Calculated properties

TeS [P1], at a temperature of 300 K by r2SCAN+rVV10 => lattice thermal conductivity within one 100 nm grain (a) 1.1 W/(m K), lattice thermal conductivity within one 100 nm grain (b) 0.87 W/(m K), lattice thermal conductivity within one 100 nm grain (c) 1.6 W/(m K)
Fe2(HPO3)3 [P63/m], at 300 K by r2SCAN+U => lattice thermal conductivity within one 100 nm grain (a) 1.2 W/(m K), lattice thermal conductivity within one 100 nm grain (b) 1.2 W/(m K), lattice thermal conductivity within one 100 nm grain (c) 5.8 W/(m K)